Task: estimate the DFT (r2SCAN) result for In4LiI5 [R-3m].
Answer: electron effective mass 0.38 m₀

Task: estimate the optB88-vdW result for CsTl2InCl6 [R3].
Answer: electron effective mass 1.66 m₀